r2SCAN run on CrMnAgS4 (#74) finished: theoretical total gap width in the non-metallic spin channel = 0.61 eV
r²SCAN+rVV10 run on NpAg2LiCl8 (#10) finished: theoretical total gap width in the non-metallic spin channel = 2.00 eV
r2SCAN run on AgPtP2O8 (#2) finished: theoretical total gap width in the non-metallic spin channel = 2.77 eV
r2SCAN run on UCrAgS4 (#74) finished: theoretical total gap width in the non-metallic spin channel = 2.01 eV
r2SCAN run on AlCaTeO6 (#163) finished: theoretical total gap width in the non-metallic spin channel = 4.74 eV
r²SCAN+U run on Mn2Tl3LiCl9 (#164) finished: theoretical total gap width in the non-metallic spin channel = 4.28 eV
r²SCAN+U run on Cr2CuO5 (#15) finished: theoretical total gap width in the non-metallic spin channel = 2.78 eV
r²SCAN+rVV10 run on U2LiRb3Se6 (#12) finished: theoretical total gap width in the non-metallic spin channel = 2.89 eV
r2SCAN run on YNa2F6 (#189) finished: theoretical total gap width in the non-metallic spin channel = 8.98 eV
r2SCAN run on Ce3Li5S8 (#166) finished: theoretical total gap width in the non-metallic spin channel = 1.63 eV
r²SCAN+rVV10 run on K3Pu2ZrSe6 (C2/m) finished: theoretical total gap width in the non-metallic spin channel = 2.31 eV
r2SCAN run on TiAg3F8 (#21) finished: theoretical total gap width in the non-metallic spin channel = 2.50 eV